Simulation summary

When monoclinic CaO3Si in P21/m, no. 11 is calculated with DFT (r2SCAN), the electron density of states mass is 0.50 m_e, the effective density of conduction states at 300 K is 8.8e+18 per cm³, the distance to the next conduction band is 0.89 eV, the hole mass is 5.3 m_e, the hole density of states mass is 6.4 m_e and the effective density of valence states at 300 K is 4.1e+20 per cm³. We ran DFT (r2SCAN) on rhombohedral Li8O6Tc in R-3, no. 148 and found that its electron density of states mass is 9.8 m_e, its effective density of conduction states at 300 K is 7.7e+20 per cm³, its distance to the next conduction band of its spin is 0.02 eV, its hole mass is 5.7 m_e, its hole density of states mass is 6.4 m_e and its effective density of valence states at 300 K is 4.1e+20 per cm³. When orthorhombic C2H2F3NO in P212121, no. 19 is calculated with r2SCAN+rVV10, the electron density of states mass is 16 m_e, the effective density of conduction states at 300 K is 1.6e+21 per cm³, the distance to the next conduction band is 0.00 eV, the hole mass is 16 m_e, the hole density of states mass is 24 m_e and the effective density of valence states at 300 K is 3e+21 per cm³. When rhombohedral Cl6LiSc2 in R3, no. 146 is calculated with DFT (r2SCAN), the electron density of states mass is 11 m_e, the effective density of conduction states at 300 K is 8.9e+20 per cm³, the distance to the next conduction band of its spin is 0.03 eV, the distance to the conduction bottom of the other spin is 0.07 eV, the hole mass is 2.9 m_e and the hole density of states mass is 2.5 m_e. We ran DFT (r2SCAN) on hexagonal Cl3NPr4S3 in P63mc, no. 186 and found that its electron density of states mass is 7.0 m_e, its effective density of conduction states at 300 K is 4.6e+20 per cm³, its distance to the next conduction band is 0.00 eV, its hole mass is 1.7 m_e, its hole density of states mass is 4.8 m_e and its effective density of valence states at 300 K is 2.6e+20 per cm³. When Rb3Bi3USe8 in R-3m is calculated with r2SCAN+rVV10, the electron density of states mass is 5.2 m_e, the effective density of conduction states at 300 K is 3e+20 per cm³, the distance to the next conduction band of its spin is 0.00 eV, the hole mass is 14 m_e, the hole density of states mass is 8.2 m_e and the effective density of valence states at 300 K is 5.9e+20 per cm³. When monoclinic CoCrKSe3 in P21/m, no. 11 is calculated with DFT (r2SCAN), the electron density of states mass is 5.8 m_e, the effective density of conduction states at 300 K is 3.5e+20 per cm³, the distance to the next conduction band of its spin is 0.00 eV, the hole mass is 0.90 m_e, the hole density of states mass is 1.8 m_e and the effective density of valence states at 300 K is 6e+19 per cm³. When tetragonal Br6TeTl2 in P4/mnc, no. 128 is calculated with r2SCAN+rVV10, the electron density of states mass is 1.5 m_e, the effective density of conduction states at 300 K is 4.7e+19 per cm³, the distance to the next conduction band is 0.00 eV, the hole mass is 3.3 m_e, the hole density of states mass is 7.7 m_e and the effective density of valence states at 300 K is 5.4e+20 per cm³.